Within HSE06 on r2SCAN geometries, a Ga atom (bonded to 5 O; to 4 O without the defect; 2.39 Å from the defect) at interstitial H (charge -1; as a hydroxyl; nearest metals Ga at 2.4 Å, Ga at 2.7 Å, In at 2.7 Å, Ga at 2.9 Å and Ga at 3.6 Å) in a-InGaO (In:Ga = 1:5) (remark: such values missed their lab check; a learned potential made the glass; metals trap two of the electrons, and in HSE06 such forms are almost never as stable as charge +1; includes a lasting rearrangement of the glass) is found to have a ⁷¹Ga quadrupolar coupling constant C_Q of -8.3 MHz.